{"formula": "NbRuN2", "sg": "P2/m", "xc": "PET-OMat-S (machine-learned potential)", "volume [Å³ per atom]": 10.4}
{"formula": "Ta4CN3", "sg": "Cmmm", "xc": "BLYP", "remark": "doubtful: it includes the strain energy of another functional's geometry", "formation energy [eV per atom]": -0.70}
{"formula": "ordered AuBr0.5Cl0.5", "sg": "I4_1md", "xc": "PBE+D3(BJ)", "lowest optical phonon at the zone centre (negative if imaginary) [cm⁻¹]": 28.75, "mean electronic relative permittivity": 5.627, "long-wavelength refractive index (mean over directions)": 2.372}
{"formula": "NiFeN", "sg": "P4/mmm", "case": "+1.5% biaxial strain in the (001) plane", "xc": "GGA-PBE", "density of states within about 0.2 eV of the Fermi level [states/eV per atom]": 0.769, "mean Fermi velocity [10⁵ m/s]": 2.572, "spin polarisation near the Fermi level [%]": -10.52, "largest spin moment on one atom [μB]": 2.337, "energy relative to the unstrained cell [meV/atom]": 4.919, "mean in-plane stress, positive in tension [GPa]": 5.907}
{"formula": "half-Heusler RuTiSb", "xc": "MACE-MPA-0 (machine-learned potential)", "volume [Å³ per atom]": 19.2}
{"formula": "SnCO4", "sg": "Cc", "xc": "rSCAN", "remark": "doubtful: it includes the strain energy of another functional's geometry", "formation energy [eV per atom]": -1.35}
{"formula": "InBSb2", "sg": "P3m1", "case": "at 1.5 GPa", "xc": "GGA-PBEsol", "volume [Å³ per atom]": 24.6}
{"formula": "Sn2SeTe3", "sg": "P3m1", "xc": "r²SCAN", "remark": "doubtful", "density of states within about 0.4 eV of the Fermi level [states/eV per atom]": 0.513}
{"formula": "LiH", "sg": "Fm-3m", "case": "+1% uniaxial strain along [111]", "xc": "LDA", "static dielectric constant": 14.3, "experimental value": "unstrained LiH (Fm-3m): static permittivity 12.9 (298 K, 7Li isotope)"}
{"formula": "SnHfTe4", "sg": "P-4m2", "xc": "GGA-PBEsol", "formation energy [eV per atom]": -0.27}
{"formula": "tetragonal HfO2", "case": "-2% biaxial strain in the (001) plane", "xc": "GGA-PBE", "remark": "without LO-TO splitting", "highest zone-center phonon frequency [cm⁻¹]": 701, "experimental value": "unstrained HfO2 (monoclinic, P21/c): highest zone-centre phonon 774 cm⁻¹ (highest Raman-active mode, Raman spectroscopy)"}
{"formula": "Sn2CoRu", "sg": "P2_1", "case": "+0.5% biaxial strain in the (010) plane", "xc": "GGA-PBE", "lattice constant a [Å]": 5.146, "lattice constant b [Å]": 5.123, "lattice constant c [Å]": 5.170, "density [g/cm³]": 9.682, "mean distance to the nearest neighbour [Å]": 2.645, "shortest distance from Ru to its first shell of neighbours [Å]": 2.657}
{"formula": "antiperovskite AlFe3C", "xc": "GGA-PBE", "net magnetic moment [μB per atom]": 0.56}
{"formula": "YSc4BN6", "sg": "P3m1", "xc": "GGA-PBEsol", "volume [Å³ per atom]": 13.4}
{"formula": "ordered Ge0.875Sn0.125", "sg": "P3m1", "case": "+2% biaxial strain in the (0001) plane", "xc": "GGA-PBEsol", "energy relative to the unstrained cell [meV/atom]": 7.897, "mean in-plane stress, positive in tension [GPa]": 2.655}
{"formula": "PbMg", "sg": "C2/m", "xc": "PBE+D3", "computed band gap [eV]": 0.00}
{"formula": "ordered Sc0.5In0.5N", "sg": "R-3m", "xc": "GGA-PBEsol", "hole mass (harmonic mean over directions) [m_e]": 0.412}
{"formula": "B20 CoSi", "case": "+0.5% biaxial strain in the (001) plane", "xc": "PBEsol0", "computed smallest direct gap [eV]": 0.799}
{"formula": "CoRuB2", "sg": "P2_1/m", "xc": "GGA-PBEsol", "formation energy [eV per atom]": -0.32}
{"formula": "zincblende AlSb", "xc": "PET-OMat-S (machine-learned potential)", "bulk modulus [GPa]": 49, "experimental value": "bulk modulus 58.17 GPa"}
{"formula": "PtS2", "sg": "Pa-3", "xc": "optB88-vdW", "transverse speed of sound in a polycrystal [km/s]": 2.341, "elastic Debye temperature [K]": 302.8}
{"formula": "Al2BiLuO6", "sg": "R3", "case": "-1.2% biaxial strain in the (0001) plane", "xc": "mBJ", "hole mass (harmonic mean over directions) [m_e]": 1.721}
{"formula": "CaCu5-type Co5Y", "xc": "SCAN", "net magnetic moment [μB per atom]": 1.30, "experimental value": "saturation moment per atom 1.39 μB (CaCu5 type, 4.2 K)"}
{"formula": "ordered Sn0.125Si0.875", "sg": "R3m", "case": "+2% biaxial strain in the (0001) plane", "xc": "GGA-PBE", "computed band gap [eV]": 0.15}